- AgAu6O14Sc7 [R-3]: r²SCAN theoretical energy gap 2.28 eV
- KNaBaCu4O8 [Amm2]: r2SCAN+U bulk modulus B0 64 GPa
- L12 NiAu3 [Pm-3m]: r²SCAN bulk modulus B0 162 GPa
- ordered GaSb0.2As0.8 [P2_1]: r2SCAN+rVV10 atomic volume 23.6 Å3/atom
- ordered ZnTe0.25Se0.5S0.25 [I-42m]: HSE magnetic moment per atom 0.00 μB/atom
- K4Mg3Rb2Se6Si3Te6 [P-42_1m]: r2SCAN+rVV10 bulk modulus B0 24 GPa
- K4O5S [P2_1/m]: r2SCAN+rVV10 formation energy -1.77 eV atom⁻¹
- AgCa7O16Zn8 [Pmn2_1]: r2SCANh atomic volume 11.8 Å3/atom
- Ca16Si3Sb2Te7 [P1]: r2SCAN+rVV10 formation energy -1.32 eV atom⁻¹
- YCu4Be [P-6m2]: r²SCAN formation energy -0.17 eV atom⁻¹
- Hf9N16Si8 [C2/m]: r²SCAN modulus of elasticity in shear 89 GPa, Young's modulus 228 GPa
- In2PPd3(010) surface [Cmcm]: RPBE RPBE adsorption energy of H -0.27 eV, OH adsorption energy (RPBE) -0.29 eV, relative adsorption energy Ead(H) − Ead(OH) at the RPBE level 0.02 eV
- B2O6S [P2_1/c]: HSE theoretical energy gap 8.77 eV
- Mo2N3 [P6_3/mcm]: r²SCAN formation energy -0.50 eV atom⁻¹
- BiAlS3 [Pm]: r2SCAN+rVV10 formation energy -0.83 eV atom⁻¹
- Pt2ReW [Pmm2]: r²SCAN magnetic moment per atom 0.00 μB/atom